At the PW91 level, a freestanding sheet of NaIn2Ga3O6 (remark: doubtful) shows a WF of 4.16 eV.